Calculated properties

We ran r²SCAN+rVV10 on Mn on As's site in monoclinic As2Se3 [P21/c] (on the 4e site with 3 Se neighbours at a mean 2.42 Å) (remark: this charge state isn't settled) and found that its closest manganese–selenium distance, charge state +1 is 2.39 angstrom, its off-centre displacement of the Mn atom at charge +1 is 0.42 angstrom, its closest manganese–selenium distance, charge state 0 is 2.42 angstrom, its off-centre displacement of the Mn atom at charge 0 is 0.35 angstrom, its closest manganese–selenium distance, charge state -1 is 2.49 angstrom and its off-centre displacement of the Mn atom at charge -1 is 0.34 angstrom.